r2SCAN-D4//ωB97X-D3(BJ) predicts that the gas-phase dissociative ionization e⁻ + SiEt(OMe)3 → SiEt(OMe)2⁺ + OCH3 + 2 e⁻ (remark: not checked against measurements) has a thermodynamic threshold (T = 0 K) of 10.86 eV.

B2GP-PLYP-D3(BJ)//ωB97X-D3(BJ) predicts that the gas-phase dissociative electron attachment e⁻ + CoF2Cl → CoF2 + Cl⁻ (remark: not checked against measurements) has a thermodynamic threshold (T = 0 K) of -1.80 eV.

CCSD(T)//ωB97X-D3(BJ) predicts that the gas-phase ion-pair formation e⁻ + GaMe(OSiH3) → GaMe⁺ + SiH3O⁻ + e⁻ (remark: not checked against measurements) has a thermodynamic threshold (T = 0 K) of 7.82 eV.

B2GP-PLYP-D3(BJ)//ωB97X-D3(BJ) gives the gas-phase DEA process e⁻ + Cd(OH) → Cd + OH⁻ (remark: not checked against measurements) a thermodynamic threshold (T = 0 K) of -0.42 eV.

B2GP-PLYP-D3(BJ)//ωB97X-D3(BJ) predicts that the SiCl⁺ + SiCl3⁻ channel in the electron-impact ion-pair dissociation of gas-phase Si(SiCl3)Cl (remark: not checked against measurements) has a thermodynamic threshold (T = 0 K) of 6.96 eV.

CCSD(T)//ωB97X-D3(BJ) gives the dissociative (e,2e) ionization of gas-phase AlCl(OH) to OH⁺ and neutral AlCl (remark: not checked against measurements) a thermodynamic threshold (T = 0 K) of 16.32 eV.

r2SCAN-D4//ωB97X-D3(BJ) predicts that the gas-phase dissociative ionization e⁻ + GeMeI2 → GeI2 + CH3⁺ + 2 e⁻ (remark: not checked against measurements) has a thermodynamic threshold (T = 0 K) of 11.53 eV.

PBE0-D3(BJ)//ωB97X-D3(BJ) gives the gas-phase dissociative ionization e⁻ + W(C6H6) → W⁺ + C6H6 + 2 e⁻ (remark: not checked against measurements; a ground state's spin is unsure) a thermodynamic threshold (T = 0 K) of 9.75 eV.